At the PBE level, a Ga$_{2}$Al$_{3}$Sb$_{5}$(010) slab in Cm (4.4 Å thin film) shows a mean distance to the nearest neighbour of 2.644 Å, a distance between the film's outermost nuclei of 2.821 Å and a shortest distance between two atoms of 2.639 Å.